Calculated properties

With HSE12, we obtain for the (110) YNb₂Ru₃ surface (space group No. 123) (slab thickness = 8.9 Å) (remark: doubtful: it includes the strain energy of another functional's geometry) a surface energy per unit area of 2.13 J/m². With GGA-PBEsol, we obtain for the (010) Fe₂Hf₃Si₄ surface (space group No. 12) (slab thickness = 5.8 Å) a surface energy per unit area of 2.38 J/m². Calculations on the (010) Na₅InO₄ surface (space group No. 59) (slab thickness = 3.8 Å) with GGA-PBEsol yield a surface energy per unit area of 0.77 J/m². With MACE-MPA-0 (machine-learned potential), we obtain for the (110) PtPdTe₄ surface (space group No. 12) (slab thickness = 4.0 Å) a surface energy per unit area of 0.42 J/m². With r²SCAN, we obtain for the (100) IrCuZnGa surface (space group No. 119) (slab thickness = 7.6 Å) a surface energy per unit area of 1.59 J/m². Calculations on the (101̄0) Rh₂Al₃ surface (space group No. 164) (slab thickness = 10.8 Å) with DFT-LDA (remark: doubtful: it includes the strain energy of another functional's geometry) yield a surface energy per unit area of 2.25 J/m². With GGA-PBEsol, we obtain for the (110) MgYPdAu surface (space group No. 216) (slab thickness = 4.8 Å) a surface energy per unit area of 1.05 J/m². Calculations on the (100) surface of Ti5PtZn2 (space group I4/mmm) (9.5 Å film) with HSE (remark: doubtful: it includes the strain energy of another functional's geometry) yield a surface energy per unit area of 1.87 J/m². With AM05, we obtain for the (100) Ba₂O surface (space group No. 129) (slab thickness = 10.1 Å) (remark: doubtful: it includes the strain energy of another functional's geometry) a surface energy per unit area of 0.36 J/m². With r²SCAN, we obtain for the (112̄0) BaSrPt₂Ga₂ surface (space group No. 164) (slab thickness = 4.4 Å) a surface energy per unit area of 0.72 J/m². With MACE-MPA-0 (machine-learned potential), we obtain for the (100) surface of In2BP3 (space group I-4m2) (7.5 Å film) a surface energy per unit area of 0.38 J/m². Calculations on the (112̄0) Sr₂BiI surface (space group No. 166) (slab thickness = 7.3 Å) with GGA-PBEsol yield a surface energy per unit area of 0.58 J/m². With HSE, we obtain for the (110) surface of Ba5Zn4Ga (space group P4/mmm) (5.6 Å film) (remark: doubtful: it includes the strain energy of another functional's geometry) a surface energy per unit area of 0.42 J/m². With HSE, we obtain for the (101) CuInSn surface (space group No. 131) (slab thickness = 14.6 Å) (remark: doubtful: it includes the strain energy of another functional's geometry) a surface energy per unit area of 0.61 J/m². With PET-OMAD-S (machine-learned potential), we obtain for the (001) LaAlGe₂ surface (space group No. 63) (slab thickness = 11.8 Å) a surface energy per unit area of 0.45 J/m². With mBEEF, we obtain for the (100) YCu₂Ga₂ surface (space group No. 129) (slab thickness = 4.0 Å) (remark: doubtful: it includes the strain energy of another functional's geometry) a surface energy per unit area of 1.32 J/m².